{"compound": "SnSi3Ge4", "space_group": "P-43m", "method": "DFT-PBE", "incompressibility [GPa]": 65}
{"compound": "AlIMgSe2", "space_group": "P2/m, no. 10", "method": "DFT-PBEsol", "incompressibility [GPa]": 34}
{"compound": "Cs4AlNbBr12", "space_group": "R-3m", "method": "SevenNet-l3i5 (machine-learned potential)", "incompressibility [GPa]": 7}
{"compound": "N5Nb2Ta2V", "space_group": "C2/m, no. 12", "method": "PET-OMAD-S (machine-learned potential)", "incompressibility [GPa]": 302}
{"compound": "Be5Zn", "space_group": "P6/mmm, no. 191", "system": "in the unit cell of Be5Sc", "method": "DFT-PBE", "incompressibility [GPa]": 70}
{"compound": "B2 RuZr", "space_group": "Pm-3m, no. 221", "method": "DFT-PBEsol", "incompressibility [GPa]": 199}
{"compound": "BiCa4OSb", "space_group": "I4mm, no. 107", "method": "DFT (r2SCAN)", "incompressibility [GPa]": 47}
{"compound": "GeIr6Pb", "space_group": "P-6m2, no. 187", "method": "SevenNet-l3i5 (machine-learned potential)", "incompressibility [GPa]": 179}
{"compound": "Zn2InAl3O8", "space_group": "Cm", "method": "MACE-MPA-0 (machine-learned potential)", "incompressibility [GPa]": 177}
{"compound": "Au2CuNi3Sn6", "space_group": "P-3m1, no. 164", "method": "PET-OMat-S (machine-learned potential)", "incompressibility [GPa]": 92}
{"compound": "C3Ga3Sc", "space_group": "P63/mmc, no. 194", "method": "PET-OMat-S (machine-learned potential)", "incompressibility [GPa]": 143}
{"compound": "AlInO6Sc2", "space_group": "R3, no. 146", "method": "DFT-PBE", "incompressibility [GPa]": 176}
{"compound": "TeZn", "space_group": "P6222, no. 180", "method": "CHGNet 0.3.0+D3(BJ) (machine-learned potential)", "incompressibility [GPa]": 60, "experiment": "TeZn (zincblende, F-43m): bulk modulus = 51 GPa"}
{"compound": "Al6CoNiRu", "space_group": "Imm2, no. 44", "method": "PET-OMat-S (machine-learned potential)", "incompressibility [GPa]": 116}
{"compound": "spinel Co2FeO4", "method": "PET-OMat-S (machine-learned potential)", "incompressibility [GPa]": 202}
{"compound": "Zn2SeTe", "space_group": "P-4m2", "method": "Stillinger-Weber (force field)", "incompressibility [GPa]": 75}